Crystal, Symmetry, System, Functional, Remark, Result
polar o-phase (Pca21) Hf₀.₅Zr₀.₅O₂ (111) film with 2 layers of metal ions and vacuum on both sides, -, "P ∥ c, alternating Hf/Zr planes, 4 H₂O(ads) per face and 1 H⁺ moved (P+ face → P− face) per 45 Å²", HSE06 on r²SCAN+rVV10 geometries, not checked against measurements; some molecules are loosely bound and turn easily; sensitive to the arrangement of H, vacuum level (VL) offset of the +P face with respect to the −P face 0.80 eV
"amorphous multicomponent oxide with In, Ga and Zn cations in a mole ratio of 2:3:1", -, "In atom (bonded to 5 O; 3.16 Å from the defect) at an O vacancy holding one H (charge +1; as H on metal; the missing O was bonded to 1 In, 1 Ga and 1 Zn; nearest metals In at 1.7 Å, Zn at 2.1 Å, Ga at 2.4 Å, In at 3.2 Å and In at 3.4 Å)", LAK on r²SCAN geometries, "such values missed their lab check, which had only other elements; a learned potential made the glass; includes a lasting rearrangement of the glass; the sign means little, as η is near 1", ¹¹⁵In quadrupolar coupling constant C_Q -139 MHz
layered hexagonal (held flat) GaN with Mg on 8.33% of the cation sites and Si on 8.33% of the cation sites, -, "clamped to the wurtzite phase's (0001) plane at +2% biaxial strain, one quasi-random Ga40Mg4Si4N48 cell", r²SCAN+rVV10, -, effective CN of Ga 3.3; mean bond length at Ga sites 1.895 Å; effective CN of Mg 3.7; mean bond length at Mg sites 2.000 Å; effective CN of Si 3.7; mean bond length at Si sites 1.774 Å
3C-silicon carbide, -, "copper atom occupying a carbon lattice site, neutral defect with 3 unpaired electrons", HSE06, "its small supercell probably lowers the symmetry; from a small supercell, whose images affect the defect strongly", Cu-Si bond length (4 nearest Si atoms) 2.12 Å; stretching force constant between copper and each of its 4 nearest silicon atoms 12.5 eV/Å²
"bare NiSi(010), in the setting Pnma, whose b is the shortest axis", -, "C atom (bonded to H and 2 C, and to Si of the surface) of adsorbed MgCp2 (with a ligand detached from its metal), coverage 0.89 per nm²", PBEsol ΔSCF on r²SCAN+rVV10 geometries, "not checked against measurements; the thin slab distorts; the surface is metastable, as it has a lower form; partly dissociated, with a bond stretched by over 18%; at best metastable, as a reacted form is lower", "core-level C 1s binding-energy shift (relative to C bonded to H, 2 C and Mg in gaseous MgCp2, after adding the adsorbate-free surface's work function) -0.90 eV"
H-terminated Ge(001)-(2×1), -, "reaction AsH3(g) + H* → AsH2* + H2(g) (exchange with a surface group; the two bonds swap partners) at a surface Sn atom next to Ge, A = 2.56 nm² per surface cell", rev-vdW-DF2//r²SCAN+rVV10, not checked against measurements, "activation energy from the adsorbed state 1.28 eV; E_TS relative to separated reactants 1.10 eV; backward barrier from the adsorbed products 1.83 eV; maximum uphill energy along the full pathway through desorption, from any state to any later one 1.28 eV"
zirconium mononitride, "Fm-3m, #225", "shear plane (111), shear direction [1-10], remaining stresses zero", r²SCAN, -, length of the most stretched Zr–N bond at 17.5% shear strain 2.462 Å; length of the most stretched Zr–N bond at 21% shear strain 2.510 Å; length of the most stretched Zr–N bond at 24.5% shear strain 2.566 Å; length of the most stretched Zr–N bond at 28% shear strain 2.630 Å; length of the most stretched Zr–N bond at 31.5% shear strain 2.705 Å
"Sn(NMe2)4 adsorbed on θ-TaN(0001), with a full layer of NH in the places of the next N", -, "non-dissociative adsorption, θ = 1.12 nm⁻²", r²SCAN+rVV10, an idealized termination, "adsorbate charge state from Bader charge analysis (net charge, electron gain negative) 0.00 e; work function change upon adsorption -0.35 eV"
Sc adatom on free-standing 1L 1H-MoTe₂ with one top-face Te atom exchanged for O, -, -, r²SCAN+rVV10, "this method missed its lab check; at its deepest site the atom has taken the place of one Mo, which it pushed off", "adsorption energy at the most stable site, relative to the isolated atom (positive = bound) 4.80 eV; formation energy at the most stable site, referenced to bulk Sc -0.61 eV; energy relative to an adatom on the pristine sheet at its deepest site -2.95 eV"
amorphous In-Zn mixed oxide with a molar In-to-Zn ratio of 1:5, -, "O atom (bonded to 4 Zn at 1.92 to 2.03 Å), defect-free quenched configuration #5", LAK on r²SCAN geometries, such values missed their lab check; a learned potential made the glass, C_Q(¹⁷O) 1.10 MHz
"amorphous multicomponent oxide with In, Ga and Zn cations in a mole ratio of 2:1:1", -, "O atom (bonded to 3 In and 1 Ga; 2.89 Å from the defect) at interstitial H (charge -1; as a hydroxyl; nearest metals Ga at 2.2 Å, Zn at 2.3 Å, In at 2.4 Å, In at 3.0 Å and In at 3.0 Å)", HSE06 on r²SCAN geometries, "such values missed their lab check; a learned potential made the glass; it may ionize in a larger cell; metals trap two of the electrons, and in HSE06 such forms are almost never as stable as charge +1", C_Q(¹⁷O) -2.03 MHz
amorphous In-Zn mixed oxide with a molar In-to-Zn ratio of 2:1, -, "O atom (bonded to 2 In and 2 Zn; 3.50 Å from the defect) at an O vacancy (charge 0; the missing O was bonded to 3 In and 1 Zn; nearest metals In at 1.7 Å, In at 2.2 Å, Zn at 2.3 Å, In at 2.7 Å and Zn at 3.4 Å)", r²SCAN, such values missed their lab check; a learned potential made the glass; it may ionize in a larger cell, C_Q(¹⁷O) -0.97 MHz; asymmetry parameter η of the electric field gradient tensor 0.71
"dissociation of adsorbed SiCl₄ into adsorbed SiCl₃ and Cl on O-covered, Si-terminated tetragonal WSi₂(112) (12.1 O nm⁻²)", -, in-plane cell area 1.24 nm², rev-vdW-DF2, "the barrier may be too high, as the path starts above the reactants' lowest state; the surface itself rearranges; the layer rearranges into a higher form than its reference, and a lower one may exist; may include a further rebuilding of the surface; the barrier may be too low, as DFT didn't follow the whole path", "Cl-Si bond length in the transition state (breaking bond) 2.80 Å; imaginary frequency of the transition state (magnitude, rigid slab) 41 1/cm; net adsorbate charge at the transition state from Bader analysis -0.55 e; ZPVE correction to the forward barrier height -0.04 eV"
"amorphous multicomponent oxide with In, Ga and Zn cations in a mole ratio of 1:3:6", -, "O atom (bonded to 3 Zn; 2.93 Å from the defect) at an O vacancy holding one H (charge +1; as H on metal; the missing O was bonded to 4 Zn; nearest metals Zn at 2.0 Å, Zn at 2.0 Å, Zn at 2.9 Å, Zn at 2.9 Å and Zn at 3.3 Å)", r²SCAN, "not checked against measurements; a learned potential made the glass; without the cell's charged background, about 0.2 eV higher per unit of positive charge; with the core hole its sign may differ", "O 1s XPS binding energy shift (initial-state approximation) referenced to the mean of all O sites in the defect-free film -0.36 eV; initial-state contribution to the O 1s binding energy shift, referenced to the same atom with no defect present 0.11 eV"
zincblende gallium(III) arsenide, -, "pair made of an arsenic-site vacancy and antisite gallium on the arsenic sublattice, μ_tot(q = 0) = 1 μB, μ_tot(q = -1) = 0 μB, q = -1 in a metastable atomic configuration", HSE06, -, total mass-weighted distortion ΔQ (0/-1) 3.21 amu^½ Å; maximum displacement of any atom between the q = 0 and q = -1 geometries 0.16 Å
a single Zn adatom on Ru(0001), -, -, transition-state theory on PBEsol with r²SCAN+rVV10's prefactor, "the same calculation in r2SCAN+rVV10 missed its lab check on barriers; only a scale, as the barrier is under 3 kT", k_hop per path along the easiest direction (T = 250 °C) 2.1e+11 s⁻¹; k_hop per path along the easiest direction (T = 400 °C) 3.4e+11 s⁻¹
N diffusion along the coincidence interface of Rh(111) with N-terminated TiN(111), -, "coincidence-site match of 16:13 surface cells, θ = 13.9°, TiN strain -0.4%, -0.4%", r²SCAN, this method missed its lab check; an idealized interface, "activation enthalpy of diffusion in the [-101] direction, including any defect formation enthalpy 1.23 eV; activation enthalpy of diffusion in the [1-21] direction, including any defect formation enthalpy 1.23 eV; activation energy difference relative to bulk diffusion, along the easiest direction -0.01 eV; activation energy of the triple product sδD_gb minus that of bulk diffusion (easiest direction) -0.45 eV"
indium gallium zinc oxide, "R3m, #160", "antimony atom occupying a gallium lattice site, ordered structure, neutral charge state, defect concentration 1×10²⁰ cm⁻³", HSE06 (partly with r²SCAN force constants) + T-matrix and Boltzmann transport, "the same calculation in r2SCAN missed its lab check; the real, disordered material conducts heat much less well", lattice thermal conductivity along the c axis at room temperature 12.4 W/(m K)
amorphous Ga-Zn mixed oxide with a molar Ga-to-Zn ratio of 5:1, -, "Ga atom (bonded to 4 O; 2.87 Å from the defect) at interstitial H (charge +1; as a hydroxyl; nearest metals Ga at 2.4 Å, Ga at 2.4 Å, Ga at 2.5 Å, Ga at 2.9 Å and Zn at 3.1 Å)", HSE06 on r²SCAN geometries, such values missed their lab check; a learned potential made the glass, ⁷¹Ga quadrupole coupling constant (C_Q) 10.5 MHz
"Be/Ti co-doped zinc-blende AlN (4.17% Be and 4.17% Ti, as fractions of cation sites)", -, "zero stress, one Al₄₄Be₂Ti₂N₄₈ special quasirandom structure (SQS)", LDA, not checked against measurements, a lattice parameter 4.337 Å
niobium mononitride, "Fm-3m, #225", "relaxed (110)[1-10] shear, constant hydrostatic P = 4 GPa, stress and strain measured from the pressurized state", GGA-PBEsol, "in r2SCAN the structure is unstable, or nearly so, even before it's strained", τ_true(γ = 21%) 29.6 GPa; τ_true(γ = 24.5%) 24.0 GPa
wurtzite gallium(III) nitride, "P6₃mc, #186", "pair made of a magnesium atom occupying a gallium lattice site and an aluminum atom occupying a gallium lattice site, charge 0, spin 1/2, about C1 symmetry, nucleus: Ga with 4 N at 1.91 to 1.96 Å, 5.0 Å from the atom with the most spin", r²SCAN on HSE06 geometries, may not be the lowest state of this charge; not fully relaxed; the cell is far too small for this state; the isotropic part lacks core polarization; in a test radical the isotropic part was over 25% off the all-electron value, "⁶⁹Ga isotropic hyperfine coupling -24.0 MHz; b(⁶⁹Ga) (axial hf term, A∥ = a + 2b) 1.39 MHz"
gas-phase HfHF₃···AlH₃ adduct formed prior to ligand exchange to HfH₂F₂ and AlH₂F, -, S = 0, ωB97X-D3(BJ), -, Hf–F distance (bond broken in the reaction) 1.91 Å; Hf-F Mayer bond order (bond broken by the reaction) 1.01; Al–H distance (bond broken in the reaction) 1.66 Å; Al-H Mayer bond order (bond broken by the reaction) 0.63; Hf-H bond distance (bond that forms during the reaction) 2.15 Å; bond order (Mayer) of the Hf–H bond formed on going from reactants to products 0.31
amorphous In-Zn oxide (In:Zn = 1:2), -, "O atom (neighbours Zn at 1.97 Å (which has 4 O), Zn at 2.07 Å (5 O), In at 2.08 Å (5 O), In at 2.29 Å (5 O); 2.93 Å from the defect) at an O vacancy (charge 0; the missing O was bonded to 1 In and 3 Zn; nearest metals Zn at 1.7 Å, Zn at 1.8 Å, In at 2.2 Å, Zn at 2.7 Å and In at 3.0 Å)", r²SCAN, such values missed their lab check; a learned potential made the glass; it may ionize in a larger cell; includes a lasting rearrangement of the glass, C_Q(¹⁷O) -3.60 MHz; asymmetry parameter η of the electric field gradient tensor 0.70
Si at the Σ5 (210)[001] symmetric tilt grain boundary in fcc Ir, -, one solute atom per 0.83 nm², GGA-PBEsol, only its sign in r2SCAN was checked against measurements; the fracture surfaces are metastable, "Rice-Wang embrittlement energy per solute atom, signed negative for embrittlers and positive for cohesion enhancers, solute at its lowest-energy site on either fracture surface -0.72 eV"
"SiO₂(101) (α-cristobalite, 4.9 single silanols/nm²)", -, "band of the O-H stretch of OH bonded to Si (one mode per cell) at the reacting site after the step Si-O-H* + HfCl4 → Si-O-HfCl3* + HCl (earlier: SiCl4 binds at O-H and loses Cl as HCl, then H2O replaces the grafted group's Cl with OH, releasing HCl (three times)), in-plane cell area of 1.6 nm²", GGA-PBEsol, such values missed their lab check in r2SCAN+rVV10; the product may have lower forms, harmonic frequency 3759 1/cm
Ta(110) with 4.9 Cl per nm² on its terrace, -, "etch step *TaOCl2 + *Cl → TaOCl3(g) (the Ta is an adatom, and takes Cl from the terrace), 1.23 nm² cell", rev-vdW-DF2//r²SCAN+rVV10, not checked against measurements, "E_rxn to the isolated products 3.94 eV; reaction energy to the adsorbed products, before desorption 0.31 eV; product desorption energy 3.63 eV"
Ti at the coincidence interface between Ru(0001) and β-Si₃N₄(0001), -, "1 solute per 1.58 nm², 25:3 surface unit cell match, twist angle 30°, Si₃N₄ strain 2.6% and 2.6%", GGA-PBEsol, "the same calculation in r2SCAN missed its lab check; an idealized interface, with no sites tried inside the Si3N4; the fracture surfaces are metastable; includes a transfer of charge that parted faces wouldn't have", "Rice-Wang change in work of separation per solute atom, solute on the Si₃N₄ fracture surface (negative if embrittling) 1.18 eV"
wurtzite zinc(II) oxide, -, "platinum atom occupying a zinc lattice site, charge -1, spin 1/2, about Cs symmetry, nucleus: O with 3 Zn at 1.90 to 2.01 Å and 1 Pt at 2.04 Å, 2.04 Å from the atom with the most spin, mean of 2 alike", DD-PBE0 on HSE06 geometries, -, ¹⁷O isotropic hyperfine coupling constant -6.86 MHz; electron–nuclear dipolar coupling constant T for ¹⁷O (A∥ = A_iso + 2T) -6.84 MHz; ¹⁷O nuclear quadrupole coupling e²Qq/h -2.81 MHz; atomic spin population (Voronoi partitioning) 0.034 electrons
TiAlN2, I41/amd, "interstitial Fe, an ordered alloy", r²SCAN, not checked against measurements, heat of solution of Fe from bulk iron 7.40 eV
"amorphous multicomponent oxide with In, Ga and Zn cations in a mole ratio of 10:1:1", -, "O atom (bonded to 3 In and 1 Zn; 3.10 Å from the defect) at an O vacancy with one H 2.7 Å away (charge -1; as H on metal; the missing O was bonded to 3 In; the metals nearest to the vacant site are Ga at 1.6 Å, In at 2.1 Å, In at 2.1 Å, In at 2.2 Å and In at 3.9 Å)", r²SCAN, "such values missed their lab check; a learned potential made the glass; it may ionize in a larger cell; metals trap two of the electrons, and in HSE06 such forms are almost never as stable as charge +1", C_Q(¹⁷O) 2.37 MHz; asymmetry parameter η of the electric field gradient tensor 0.78
an O vacancy with added 2 H near the interface of amorphous Al2O3 on amorphous SiO2, -, 2.6 Å into the amorphous Al2O3 from interface 1, r²SCAN, one site in one model; a nearby site is lower; a lower state of another sort isn't counted; a lower structure may be missing; the passivant doesn't stay bonded at the defect; includes a wider rearrangement of the stack; not checked against measurements, "binding energy of 2 H relative to free atoms (positive = bound), in charge state +2 before and after 5.88 eV"